Computed values

Compound & Space group & Functional & Remark & Energy of mixing from Ga2AsSb and Ga2PSb in the P3m1 structure [meV/atom] \\
\hline
Ga6As2PSb3 & P31m & r²SCAN+rVV10 & doubtful: it includes the strain energy of another functional's geometry & -1.564 \\